Compound	System	Functional	Remark	Harmonic wavenumber (intensity-weighted mean) [cm-1]
hydroxylated m-HfO2(-111) with 2.3 terminal OH, 2.3 bridging OH and 2.3 adsorbed H2O per nm²	band of the bend of OH bonded to two Hf (mixed with the wag of OH2 bonded to Hf; bend of OH bonded to Hf; the lower in wavenumber of 2 such; 5 modes per cell), 1.3 nm² supercell	rev-vdW-DF2	such values missed their lab check in r2SCAN+rVV10	761